Computed values

r2SCAN+rVV10 run on bare α-Al2O3(0001), Si atom (in H5Si2; bonded to 3 H and Si) of reacted Si2H6 (split into H5Si2 (on O) and H (on Al)), coverage 0.73 per nm² (remark: other products may be lower) finished: shortest Si–H bond = 1.47 Å, longest Si–H bond = 1.53 Å, internuclear distance of the silicon-silicon bond = 2.35 Å, height h above the top non-H atom of the adsorbate-free slab = 2.6 Å